First-principles data

HSE06-D3(BJ)//r2SCAN+rVV10 predicts that the reaction AlH2* + F* + H2(g) → AlH3* + HF(g) at a top Al atom (originally bonded to 5 F) on α-AlF3(01-12) at its fivefold-coordinated site (1.92 nm² supercell) (remark: not checked against measurements) has a reaction energy of the ligand's uptake of 2.10 eV.

ωB97M-V//r2SCAN+rVV10 gives the reaction Al* + F* + HNMe2(g) → Al(NMe2)* + HF(g) at a top Al atom (originally bonded to 3 F and 3 O) on fluorine-passivated α-Al2O3(0001) with 10.2 fluorine atoms per nm² (rebuilt surface geometry, in-plane cell area 1.37 nm²) (remark: not checked against measurements; the starting site has a lower form; the surface has many rebuilt forms, and lower ones may exist) a reaction energy of the ligand's uptake of -0.04 eV.

r2SCAN+rVV10 predicts that the reaction ZrBr3* + F* + SiBr4(g) → ZrBr4* + SiFBr3(g) at a top Zr atom (originally bonded to already come out onto the surface, 6.4 Å from its site, and has 6 F) on fluorinated (-111)-oriented slab of monoclinic ZrO2 with 18.0 × 10¹⁴ fluorine atoms per cm² (rebuilt surface geometry, in-plane cell area 1.33 nm²) (remark: not checked against measurements; a state may be metastable; includes a rearrangement of the surface; the surface has many rebuilt forms, and lower ones may exist; the surface is metastable, as it has a lower form) has a reaction energy of the ligand's uptake of -0.09 eV.

ωB97M-V//r2SCAN+rVV10 gives the reaction Zn* + F* + Al(CH3)3(g) → Zn(CH3)* + AlF(CH3)2(g) at a top Zn atom (originally bonded to 4 F and 1 O) on fluorinated w-ZnO(10-10) (11.9 F/nm²) (1.34 nm² supercell) (remark: not checked against measurements; the surface is metastable, as it has a lower form) a reaction energy of the ligand's uptake of -0.66 eV.

r2SCAN+rVV10 gives the reaction Hf(OCH3)* + F* + CH3OH(g) → Hf(OCH3)2* + HF(g) at a top Hf atom (originally bonded to 6 F) on HfF4 in the amorphous phase (1.39 nm² supercell) (remark: not checked against measurements; one site of one small amorphous model) a reaction energy of the ligand's uptake of 0.07 eV.

RPBE//r2SCAN+rVV10 predicts that the reaction Hf(N2H4)* + N2H4(g) → Hf(N2H4)2* at a top Hf atom (originally bonded to 4 O and 3 Cl) on chlorinated m-HfO2(-111) with 9.2 Cl/nm² (1.31 nm² supercell) (remark: not checked against measurements; includes the strain of a crowded layer; may include a rearrangement of the surface) has a reaction energy of the ligand's uptake of -0.09 eV.

RPBE//r2SCAN+rVV10 predicts that the reaction Ga* + F* + Hacac(g) → Ga(acac)* + HF(g) at a top Ga atom (originally bonded to 5 F) on GaF3 in the amorphous phase (1.39 nm² supercell) (remark: not checked against measurements; one site of one small amorphous model) has a reaction energy of the ligand's uptake of -0.29 eV.

RPBE//r2SCAN+rVV10 gives the reaction Hf(HCOO)2* + F* + HCOOH(g) → Hf(HCOO)3* + HF(g) at a top Hf atom (originally bonded to 6 F) on HfF4(100) (1.52 nm² cell) (remark: not checked against measurements) a reaction energy of the ligand's uptake of 0.38 eV.

RPBE//r2SCAN+rVV10 gives the reaction Zr* + THF(g) → Zr(THF)* at a top Zr atom (originally bonded to 6 F) on β-ZrF4(100) (1.54 nm² cell) (remark: not checked against measurements) a reaction energy of the ligand's uptake of -0.27 eV.

RPBE//r2SCAN+rVV10 gives the reaction Si* + Hdmae(g) → Si(dmae)* + H* (on O) (dmae = 2-dimethylaminoethoxide) at a top Si atom (originally bonded to 4 O) on amorphous SiO2 with 1.4 free OH groups per square nanometre (1.45 nm² supercell) (remark: not checked against measurements; one patch of a glass that a learned potential made; the site is in a strained three-membered ring; the surface is metastable, as it has a lower form) a reaction energy of the ligand's uptake of -1.23 eV.